Simulation summary

compound, space group, system, functional, mean transverse strain ε_trans [%]
Pt₂Si₃, P6₃/mmc, +2% uniaxial deformation along [11̄00], PBE, -0.803
O₄SiZn₂ phase II, -, +2.4% uniaxial deformation along [001], PBEsol, -1.003